Simulation summary

*Ta(NH2)Br2 + *H → *Ta(NH2)Br + *HBr step over N-terminated ε-phase TaN(10-11) by harmonic transition-state theory on r2SCAN+rVV10//rev-vdW-DF2 (remark: the same calculation in rev-vdW-DF2 missed its lab check on barriers; no saddle, and the path may rise further) → log10 of the forward rate constant in s⁻¹ at 200 °C, per site at unit coverages -22.0, log10 of the forward rate constant in s⁻¹ at 300 °C, per site at unit coverages -15.7, log10 of the forward rate constant in s⁻¹ at 400 °C, per site at unit coverages -11.3, log10 k_b (s⁻¹ per site, unit coverages) at 300 °C 3.7